First-principles data

We ran LAK on r2SCAN geometries on an O atom (bonded to 2 Ga and 2 Zn; 3.37 Å from the defect) at interstitial H (charge -1; as a hydroxyl; nearest metals Zn at 2.4 Å, Zn at 2.4 Å, Ga at 2.7 Å, In at 3.0 Å and Zn at 3.4 Å) in low-density non-crystalline InGaZnO₄ (mass density 5.24 g/cm³) (remark: such values missed their lab check; a learned potential made the glass; metals trap two of the electrons, and in HSE06 such forms are almost never as stable as charge +1; includes a lasting rearrangement of the glass) and found that its electric quadrupole coupling constant C_Q of the O-17 nucleus is -2.80 MHz.